Within r2SCAN, trigonal Au3CuSn4 in P-3m1, no. 164 is found to have a lowest zone-centre optic mode frequency (negative when imaginary) of 40.00 cm⁻¹.
Within rVV10, rhombohedral CdSeSnTe in R3m, no. 160 (at the lattice parameters of SnGeSeTe) is found to have a lowest zone-centre optic mode frequency (negative when imaginary) of 48.11 cm⁻¹.
Within EAM (force field), L12 Ni3Pd is found to have a lowest zone-centre optic mode frequency (negative when imaginary) of 160.2 cm⁻¹.
hexagonal Br3CsV in P6_3/mmc, no. 194 (under biaxial strain of +4.5% in the (10-10) plane) was studied in SevenNet-l3i5 (machine-learned potential) (remark: not the ground state), where its lowest zone-centre optic mode frequency (negative when imaginary) equals 17.10 cm⁻¹.
tetragonal ClCsHK in P4mm, no. 99 (uniaxially strained by -1.2% along [001]) was studied in PBEsol, where its lowest zone-centre optic mode frequency (negative when imaginary) equals 39.21 cm⁻¹, its average electronic part of the relative permittivity equals 2.655, its static refractive index n(0) averaged over directions equals 1.629 and its optical birefringence (extraordinary minus ordinary) equals -0.035.
Within PBEsol, wurtzite boron nitride is found to have a lowest zone-centre optic mode frequency (negative when imaginary) of 468.6 cm⁻¹ and an average electronic part of the relative permittivity of 4.644. In experiments on BN (cubic, F-43m), the electronic permittivity is 4.5 (300 K).
Within PBE, ZnO in P42/mnm (-1% uniaxial strain along [001]) is found to have a lowest zone-centre optic mode frequency (negative when imaginary) of 55.15 cm⁻¹.
Within PBEsol, rhombohedral MgO2Zn in R3m, no. 160 (under biaxial strain of +0.8% in the (0001) plane) is found to have a lowest zone-centre optic mode frequency (negative when imaginary) of 77.45 cm⁻¹, an average electronic part of the relative permittivity of 3.935 and a static refractive index n(0) averaged over directions of 1.984.
Within GFN1-xTB (tight binding), fluorite-type cobalt disilicide (under biaxial strain of +2% in the (001) plane) is found to have a lowest zone-centre optic mode frequency (negative when imaginary) of 272.9 cm⁻¹.
trigonal GaIn2N3 in P-3m1, no. 164 was studied in GFN1-xTB (tight binding), where its lowest zone-centre optic mode frequency (negative when imaginary) equals 94.21 cm⁻¹.
tetragonal C2CrTa in P4/mmm, no. 123 was studied in revPBE, where its lowest zone-centre optic mode frequency (negative when imaginary) equals 159.3 cm⁻¹.
Within SevenNet-0 (machine-learned potential), tetragonal Al4MnPt in I4/mmm, no. 139 is found to have a lowest zone-centre optic mode frequency (negative when imaginary) of -90.71 cm⁻¹.
Within PET-OMAD-S (machine-learned potential), β-carborundum (uniaxially strained by -1% along [001]) is found to have a lowest zone-centre optic mode frequency (negative when imaginary) of 783.0 cm⁻¹.
TaWCB in P-6m2 was studied in PET-OMAD-S (machine-learned potential), where its lowest zone-centre optic mode frequency (negative when imaginary) equals 153.2 cm⁻¹.
Within SevenNet-0 (machine-learned potential), Heusler GeMnRh2 is found to have a lowest zone-centre optic mode frequency (negative when imaginary) of 74.27 cm⁻¹.
cubic W2Zr in Fd-3m, no. 227 (-3.6% (001) biaxial strain, out-of-plane dimension fixed) was studied in MACE-MPA-0 (machine-learned potential), where its lowest zone-centre optic mode frequency (negative when imaginary) equals 101.9 cm⁻¹.
Within PET-MAD-S 1.6 (machine-learned potential), tetragonal C2GePb3 in I-4m2, no. 119 is found to have a lowest zone-centre optic mode frequency (negative when imaginary) of 42.62 cm⁻¹.
Within LDA, rhombohedral AsCdPTi in R3m, no. 160 is found to have a lowest zone-centre optic mode frequency (negative when imaginary) of 49.12 cm⁻¹.
monoclinic CGe3 in P2/m, no. 10 was studied in r2SCAN, where its lowest zone-centre optic mode frequency (negative when imaginary) equals 62.37 cm⁻¹.
Within PBEsol, cubic cadmium(II) oxide (CdO) in F-43m, no. 216 (under biaxial strain of -2% in the (110) plane) is found to have a lowest zone-centre optic mode frequency (negative when imaginary) of 336.3 cm⁻¹.
Within BKS (force field), α-cristobalite silicon dioxide (+1.5% [110]/[001] shear strain) is found to have a lowest zone-centre optic mode frequency (negative when imaginary) of 102.2 cm⁻¹.
Within LDA, tetragonal BrCs3I2 in P4/mmm, no. 123 (under biaxial strain of +1% in the (001) plane) is found to have a lowest zone-centre optic mode frequency (negative when imaginary) of 30.26 cm⁻¹.
tetragonal barium titanium oxide (under biaxial strain of +1% in the (001) plane) was studied in PBE, where its lowest zone-centre optic mode frequency (negative when imaginary) equals -193.5 cm⁻¹.
Within SevenNet-0 (machine-learned potential), tetragonal AlBaLaO4 in I4mm, no. 107 is found to have a lowest zone-centre optic mode frequency (negative when imaginary) of 86.40 cm⁻¹.
orthorhombic MoS6Se2W3 in Imm2, no. 44 was studied in GFN1-xTB (tight binding), where its lowest zone-centre optic mode frequency (negative when imaginary) equals 23.69 cm⁻¹.
h-ScN in P63/mmc (-3% uniaxial strain along [0001]) was studied in PBEsol, where its lowest zone-centre optic mode frequency (negative when imaginary) equals 288.7 cm⁻¹.
Within PET-OMAD-S (machine-learned potential), tetragonal Cu2NiZn in P4/mmm, no. 123 (uniaxially strained by -3% along [001]) is found to have a lowest zone-centre optic mode frequency (negative when imaginary) of 167.8 cm⁻¹.
Mg3Al4 in C2/m was studied in EAM (force field) (remark: doubtful: it relaxed to a cell whose proportions differ from the given one's by over 8%), where its lowest zone-centre optic mode frequency (negative when imaginary) equals 85.03 cm⁻¹.
Within PET-OMat-S (machine-learned potential), trigonal Al2Cu in P-3m1, no. 164 (+4.5% (11-20) biaxial strain, out-of-plane dimension fixed) is found to have a lowest zone-centre optic mode frequency (negative when imaginary) of -47.66 cm⁻¹.
Within PBEsol+D3, orthorhombic Mg2SeTe in Pmn2_1, no. 31 is found to have a lowest zone-centre optic mode frequency (negative when imaginary) of 42.91 cm⁻¹.
monoclinic aluminium niobate in C2/m, no. 12 (under biaxial strain of -3% in the (001) plane) was studied in SevenNet-l3i5 (machine-learned potential), where its lowest zone-centre optic mode frequency (negative when imaginary) equals 121.2 cm⁻¹.
Within PBEsol, tetragonal IO2PTh2 in P4mm, no. 99 is found to have a lowest zone-centre optic mode frequency (negative when imaginary) of 65.23 cm⁻¹.